Within LAK on r²SCAN geometries, an O atom (bonded to 2 In and 1 Ga; to 2 In and 2 Ga without the defect; 2.41 Å from the defect) at an O vacancy (charge 0; the missing O was bonded to 1 In and 2 Ga; nearest metals Ga at 1.6 Å, In at 1.7 Å, Ga at 2.2 Å, Zn at 2.9 Å and In at 3.1 Å) in In-Ga-Zn oxide (amorphous, 2:3:1 metal atomic ratio) (remark: such values missed their lab check; a learned potential made the glass; the sign means little, as η is near 1) is found to have a quadrupole coupling C_Q of ¹⁷O of -4.59 MHz.